Computed values

PET-OMAD-S (machine-learned potential) gives Bi substituting for Sb in AuSb2 (Pa-3) (1 in 16) an energy of substitution of 0.10 eV.
MACE-MPA-0 (machine-learned potential) gives sulfur-site nitrogen (N_S) in trigonal GaIn₃SSe₃ (P3m1) (at a (0001) biaxial strain of -3% (ordered structure's axes), site fraction 1/4) (remark: doubtful: it includes the strain energy of another functional's geometry) an energy of substitution of 2.34 eV.
PET-OMat-S (machine-learned potential) predicts that tungsten-site rhenium (Re_W) (next to 6 Ge and 4 Si) in orthorhombic GeSiW (Pmmn) (on 1 of 8 sublattice sites) has an energy of substitution of 0.07 eV.
TPSS predicts that Bi substituting for Ru in RuIrO4 (P-421m) (1 in 4) (remark: doubtful: it includes the strain energy of another functional's geometry) has an energy of substitution of 1.33 eV.
GGA-PBEsol predicts that antimony-site tellurium (Te_Sb) in rhombohedral BiPt₂SbY₂ (R3m) (on 1 of 4 sublattice sites) (remark: doubtful: it includes the strain energy of another functional's geometry) has an energy of substitution of 0.68 eV.
PET-OMAD-S (machine-learned potential) gives selenium-site sulfur (S_Se) in trigonal Ge₂SeSnTe₂ (P3m1) (on 1 of 4 sublattice sites) an energy of substitution of 0.02 eV.
r²SCAN gives phosphorus-site selenium (Se_P) in rhombohedral CdPSbSn (R3m) (on 1 of 7 sublattice sites) (remark: doubtful: it includes the strain energy of another functional's geometry) an energy of substitution of -0.86 eV.
LDA predicts that aluminum-site gallium (Ga_Al) in L21 AlRu₂Ti (on 1 of 8 sublattice sites) has an energy of substitution of 0.50 eV.
SevenNet-l3i5 (machine-learned potential) gives Cu substituting for Fe (12-fold site) in Fe2As (P4/nmm) (1 in 16) an energy of substitution of 0.54 eV.
LDA predicts that tin-site aluminum (Al_Sn) (next to 6 As) in cubic As₃PSn₄ (Pm3̄m) (on 1 of 16 sublattice sites) has an energy of substitution of -0.26 eV.
PBE+D3(BJ) gives Sn substituting for Sb (site 2 of 4) in Sb4S5Se (P1) (1 in 12) an energy of substitution of -0.19 eV.
LDA gives lutetium-site titanium (Ti_Lu) in fluorite-type H₂Lu (on 1 of 8 sublattice sites) (remark: doubtful: it includes the strain energy of another functional's geometry) an energy of substitution of 0.99 eV.